Calculated properties

With r²SCAN+rVV10, we obtain for a vacuum-separated Hf0.5Zr0.5O2 (010) slab containing 6 cation layers and constructed from the monoclinic structure (space group P21/c) (Hf and Zr in alternate planes, at +3% biaxial strain, bare) (remark: not checked against measurements) a mean nearest-neighbor cation–anion distance in cation layer 1 from the surface (two-face average) of 2.111 Å, a mean nearest-neighbor cation–anion distance in cation layer 2 from the surface (two-face average) of 2.160 Å and a mean nearest-neighbor cation–anion distance in cation layer 3 from the surface (two-face average) of 2.147 Å.

With r²SCAN+rVV10, we obtain for a free-standing (001) film of 10 cation layers cut from rutile (P42/mnm) TiO2 (2×2 cell, with 3 × (O added as a peroxide) on each face per 84 Å² cell) (remark: not checked against measurements) a mean nearest-neighbor cation–anion distance in cation layer 1 from the surface (two-face average) of 1.863 Å, a mean nearest-neighbor cation–anion distance in cation layer 2 from the surface (two-face average) of 1.928 Å, a mean nearest-neighbor cation–anion distance in cation layer 3 from the surface (two-face average) of 1.935 Å, a mean nearest-neighbor cation–anion distance in cation layer 4 from the surface (two-face average) of 1.944 Å and a mean nearest-neighbor cation–anion distance in cation layer 5 from the surface (two-face average) of 1.944 Å.